{"formula": "the reaction CH3C(C)C(CH)CH3* + O* → CH3C(C)C(C)CH3* + OH* on Ru(0001)", "xc": "rev-vdW-DF2", "d(C–H) at the transition state for the bond being cleaved [Å]": 1.49, "forming H-O bond distance at the TS [Å]": 1.29, "modulus of the imaginary harmonic frequency of the transition structure on a rigid slab [1/cm]": 1618, "q_Bader(ads) at the TS [e]": -1.52, "ZPE correction to the forward barrier [eV]": -0.13}
{"formula": "2H-AlN", "case": "nitrogen vacancy (V_N), charge -2, spin 1/2, about Cs symmetry, nucleus: Al with 4 N at 1.86 to 1.90 Å, 5.24 Å from the atom with the most spin, mean of 2 alike", "xc": "PBEsol on HSE06 geometries", "²⁷Al nuclear quadrupole coupling constant (NQCC) [MHz]": -3.04, "Voronoi spin population of the atom [electrons]": 0.011}
{"formula": "N on O's site in amorphous InGaZnO4", "case": "at an O site originally bonded to Ga at 1.84 Å, Zn at 1.96 Å, In at 2.19 Å, Fermi level at the conduction band minimum, against ½N2 and ½O2", "xc": "DD-PBE0", "remark": "a learned potential made the glass; not checked against measurements, and a related check on crystals missed; a single hole may be bound too weakly; one site in one model", "defect formation energy E^f[X^q] for q = 0 [eV]": 4.46}
{"formula": "amorphous mixed oxide of indium, gallium and zinc in the atomic proportions 4:2:3", "case": "Zn atom (bonded to 4 O; 3.12 Å from the defect) at an O vacancy (charge 0; the missing O was bonded to 1 In, 1 Ga and 1 Zn; nearest metals Ga at 1.6 Å, Zn at 1.7 Å, In at 2.3 Å, In at 3.0 Å and Zn at 3.1 Å)", "xc": "LAK on r2SCAN geometries", "remark": "such values missed their lab check; a learned potential made the glass; the sign means little, as η is near 1", "⁶⁷Zn quadrupolar coupling constant C_Q [MHz]": 25.6}
{"formula": "a-Si₃N₄ surface bearing 4.3 NH₂ groups and 4.3 NH groups per nm²", "case": "reaction N-H* + Hf(NMe2)4 → N-Hf(NMe2)3* + HNMe2 (Hf(NMe2)4 = tetrakis(dimethylamido)hafnium) at a full inhibitor layer of hexafluoroacetylacetone (enol) (bound by Hhfac + NH2* → C5HO2F6* + NH3; 1.7 per nm²), less one molecule per cell,, A = 1.16 nm² per cell", "xc": "rev-vdW-DF2//r2SCAN+rVV10", "remark": "not checked against measurements; its edge-sharing tetrahedra may be unusually reactive; one patch of a glass that a learned potential made; the slab has a lower form", "energy of the transition state with respect to the separated reactants [eV]": -0.29, "activation barrier from the adsorbed state [eV]": 0.62, "increase in TS energy caused by the inhibitor, relative to the uninhibited surface, each at its best site [eV]": 0.35, "reaction energy to the adsorbed products, relative to the separated reactants [eV]": -1.04, "ΔEr for non-interacting reactants going to non-interacting products [eV]": -0.60}
{"formula": "AlI3 adsorbed on Al/Ir-terminated IrAl(110)", "xc": "detailed balance with unit sticking on r2SCAN+rVV10//rev-vdW-DF2", "remark": "the same calculation in rev-vdW-DF2 missed its lab check on binding energies", "log10 of the desorption rate constant in s⁻¹ at 200 °C": -20.2, "log10 of the desorption rate constant in s⁻¹ at 300 °C": -13.7, "log10 of the desorption rate constant in s⁻¹ at 400 °C": -9.2}
{"formula": "bare W(110)", "case": "Cl atom (in Cl2Ti; bonded to Ti, and to W of the surface; one of 2 alike) of reacted TiCl4 (split into Cl2Ti (on W) and 2 × Cl (on W)), coverage 0.88 per nm²", "xc": "PBEsol ΔSCF on r2SCAN+rVV10 geometries", "remark": "its lab check passed, but had no case like this; other products may be lower", "Cl 2p3/2 XPS peak position on a Fermi-referenced binding-energy scale calibrated with one measured line [eV]": 199.02}
{"formula": "α-cristobalite SiO₂(101) surface with 4.9 single silanol groups per nm²", "case": "C atom (in C2H8NSi; bonded to 2 H, N and C) of the adsorbed product of the step O-SiH2(NEt2)* → O-SiH2(NHEt)* + CH2=CH2 (earlier: SiH2(NEt2)2 binds at O-H and loses NEt2 as HNEt2), 0.61 nm⁻² coverage", "xc": "HSE06 ΔSCF on r2SCAN+rVV10 geometries", "remark": "its lab check passed, but had no case like this; the product may have lower forms", "C 1s core-electron binding energy (CEBE) from the adsorbate-free substrate's vacuum level on a scale anchored to one measured line [eV]": 291.74}
{"formula": "N₆Ta₅", "sg": "P6₃/mcm", "case": "substitutional copper impurity at the tantalum site (Cu_Ta), most favorable crystallographically distinct site", "xc": "optB86b-vdW on r2SCAN geometries", "remark": "not checked against measurements", "heat of solution of copper (references: bulk Cu and bulk Ta) [eV]": 2.08}
{"formula": "amorphous In-Zn oxide (In:Zn = 1:1)", "case": "O atom (neighbours Zn at 1.93 Å (which has 4 O), Zn at 1.96 Å (4 O), In at 2.06 Å (5 O), Zn at 2.23 Å (4 O); 2.31 Å from the defect) at interstitial H (charge 0; as H on metal; nearest metals Zn at 1.7 Å, Zn at 1.9 Å, Zn at 2.5 Å, Zn at 3.1 Å and Zn at 3.1 Å)", "xc": "r²SCAN", "remark": "a learned potential made the glass; the structure isn't a minimum in HSE06; this form is never the stable one in HSE06", "s contribution to the local spin moment in the PAW sphere [electrons]": 0.006, "p-orbital spin population in the atom's PAW sphere [electrons]": 0.076}
{"formula": "entrance complex for the IrCl₂ + CH₃Cl abstraction channel of the gas-phase IrCl₃ + CH₃ reaction", "case": "S = 3/2", "xc": "ωB97X-D3(BJ)", "entropy relative to the separated reactants at 298 K and 1 bar [J/(mol K)]": -149.9, "length of the extra iridium-carbon bond connecting the two reaction partners [Å]": 2.06, "Mayer bond order of the extra iridium–carbon bond connecting the two reactant fragments": 0.95, "sum of Hirshfeld atomic charges Σq over the fragment from reactant 1 [e]": 0.00, "net unpaired spin population on the atoms from the first reactant": 2.89}
{"formula": "the gas-phase reaction SnMe3(NH2) → SnMe3 + NH2", "xc": "a collision-limit estimate on PBE0-D3(BJ)", "remark": "not checked against measurements", "log10 of the upper-bound first-order rate constant (s⁻¹) in the high-pressure limit at 200 °C": -16.7, "log10 of the upper-bound first-order rate constant (s⁻¹) in the high-pressure limit at 300 °C": -10.7, "log10 of the upper-bound first-order rate constant (s⁻¹) in the high-pressure limit at 400 °C": -6.5}
{"formula": "adsorbed MoCl₂ on Mo(110) with preadsorbed C at 5.3 atoms/nm²", "case": "in-plane cell area 1.12 nm²", "xc": "rev-vdW-DF2", "remark": "the surface itself rearranges; the layer has a lower arrangement that the search missed", "q_Bader(ads) [e]": -0.74, "adsorption-induced work function shift Δφ [eV]": -0.27, "highest unscaled harmonic adsorbate frequency ω_max [1/cm]": 304}
{"formula": "H-terminated Si(110) except at the reaction site", "case": "reaction BH3(g) → BH2* + H* (dissociative adsorption) at two bonded surface atoms (bare Si and bare Si), A = 1.25 nm² per surface cell", "xc": "HSE06-D3(BJ)//r2SCAN+rVV10 with a CCSD(T) cluster correction", "remark": "r2SCAN+rVV10 missed its lab check on barriers; a higher saddle may lie on the way; the saddle covers only a later part of the step", "activation barrier relative to the start of the reaction pathway [eV]": -0.01, "ETS − E(separated reactants) [eV]": -1.71, "activation energy for the back reaction [eV]": 0.40}
{"formula": "pristine Cu(111)", "case": "reaction Mo(NtBu)2(NMe2)2 → Mo(NtBu)(NMe2)2* + NtBu* (Mo(NtBu)2(NMe2)2 = bis(tert-butylimido)bis(dimethylamido)molybdenum), A = 1.48 nm² per cell", "xc": "r2SCAN+rVV10", "remark": "not checked against measurements", "reaction energy to the adsorbed products, relative to the separated reactants [eV]": -2.16}
{"formula": "elementary step AlH₂I* → AlH₂* + I* on the Al-terminated (110) surface of γ-TiAl", "xc": "RPBE//rev-vdW-DF2", "remark": "a bond is so stretched that an adsorbate may be little more than its pieces", "intrinsic activation energy of the surface step, from the adsorbed reactant [eV]": 0.36}